gas-phase oxygen transfer CoCp(CO) + N2O → CoOCp(CO) + N2 by r²SCAN-D4//ωB97X-D3(BJ) (remark: the same calculation in ωB97M-V missed its lab check on activation energies; part of the path wasn't followed, so the barrier may be higher) -> enthalpy of the activated complex at 298 K relative to the separated-reactant asymptote (triplet route, elementary step 1 of 2) 53.1 kJ/mol
the gas-phase silylation Pt(CH2CHCH2)2 + Si2H6 → Pt(CH2CHCH2)(SiH3) + SiH3CH2CHCH2 by ωB97M-V//ωB97X-D3(BJ) (remark: not checked against measurements) -> relative enthalpy ΔH of the singlet TS in step 2 of 2 at 298 K (separated reactants as zero) 2.9 kJ/mol
the gas-phase ligand exchange Rh(C2H4)2Cp + Al(CH3)3 → Rh(C2H4)2(CH3) + Al(CH3)2Cp by r²SCAN-D4//ωB97X-D3(BJ) (remark: not checked against measurements) -> relative enthalpy ΔH of the singlet TS in step 1 of 2 at 298 K (separated reactants as zero) 64.7 kJ/mol
the gas-phase ligand exchange Ir(acac)(CO)2 + SiH2Cl2 → IrCl(CO)2 + SiH2ClOC(CH3)(CHC(CH3)(O)), acac: acetylacetonate by ωB97M-V//ωB97X-D3(BJ) (remark: not checked against measurements) -> relative enthalpy ΔH of the singlet TS in step 1 of 2 at 298 K (separated reactants as zero) 77.6 kJ/mol